Simulation summary

- B₂PAs [P3m1, #156], under biaxial strain of +2.4% in the (0001) plane, other dimensions fixed: PBEsol frequency of the lowest Γ-point optical mode (negative values denote imaginary frequencies) 168.3 cm⁻¹, relative permittivity εr (electronic contribution, averaged over directions) 9.569, n∞ (orientational average) 3.094
- Mn₃Fe₂Ni [I4/mmm, #139]: SevenNet-l3i5 (machine-learned potential) (remark: without LO-TO splitting) highest Γ-point phonon frequency 260 cm⁻¹
- IrSeBr [Pmmn, #59]: BEEF-vdW average volume per atom 26.1 Å³/atom
- strontium hexafluoroplumbate [R3̄, #148], at the lattice parameters of SrSnF₆: PBEsol average electron effective mass 1.01 m_0
- ordered CsRbTe₀.₅Se₀.₅ [Aem2, #39]: HSE06 (remark: doubtful: it includes the strain energy of another functional's geometry) relative energy vs. Imma ordering 1.209 meV/atom
- BeZnSeTe [P222₁, #17]: r2SCAN average volume per atom 22.6 Å³/atom
- LaTlSeTe [R3m, #160]: BLYP (remark: doubtful) average electron effective mass 1.19 m_0
- NiAl₅ [P3̄m1, #164]: EAM (force field) incompressibility 76 GPa